Calculated properties

compound	case	method	mean length of the Ti–Cl bonds [Å]	average Ti–O distance to the hydroxo ligands [Å]	average Ti–OH₂ bond length [Å]	total number of HBs donated to the outer solvating waters	number of hydrogen bonds donated to the solute by outer-shell water molecules
[TiCl(OH)2(H2O)3] dissolved in water	geometry: octahedral, multiplicity: 2	B3LYP-D4/C-PCM with 12 explicit outer waters	2.890	1.917	2.165	8	6